Computed values

Mo5Si3 in I4/mcm (0.2 at.% excess Mo) was studied in r²SCAN + dilute-defect thermodynamics (remark: this method missed its lab check on diffusion in compounds), where its effective diffusion activation energy, Mo vacancy mechanism, c direction, 300 °C, including vacancy formation and migration equals 3.66 eV, its effective diffusion activation energy, Si vacancy mechanism, c direction, 300 °C, including vacancy formation and migration equals 1.80 eV, its Arrhenius activation energy of Dc for the Mo antisite-vacancy pair at 300 °C, including defect formation and migration equals 4.47 eV, its Arrhenius activation energy of Dc for the Si antisite-vacancy pair at 300 °C, including defect formation and migration equals 7.12 eV, its effective diffusion activation energy, interstitial Mo, c direction, 300 °C, including formation and migration contributions equals 6.65 eV and its effective diffusion activation energy, interstitial Si, c direction, 300 °C, including formation and migration contributions equals 5.88 eV.